When the (110) face of HfZrRuCo [F-43m] (film 6.7 angstroms in thickness) is calculated with LDA, the density of electronic states g(E) within roughly 0.2 eV on either side of the Fermi level is 0.764 states/eV per atom and the max. atomic spin moment ms is 0.002 μB.
When the (101) face of Ti4CoSn [P4/mcc] (film 4.0 angstroms in thickness) is calculated with HSE06, the density of electronic states g(E) within roughly 0.2 eV on either side of the Fermi level is 0.516 states/eV per atom.
When CoPtCu2 [P4mm] is calculated with r2SCAN, the density of electronic states g(E) within roughly 0.2 eV on either side of the Fermi level is 0.583 states/eV per atom, the average band velocity magnitude at EF is 4.171 10⁵ m/s, the near-EF spin polarization is -45.37 %, the Voigt–Reuss–Hill shear modulus is 71.40 GPa, the Young's modulus (Voigt–Reuss–Hill average) is 190.0 GPa and the single-crystal elastic constant C11 is 327.4 GPa.
When the (001) surface of BaAg4As2 [P42/mnm] (10.7 Å film) is calculated with HSE06, the density of electronic states g(E) within roughly 0.2 eV on either side of the Fermi level is 0.176 states/eV per atom.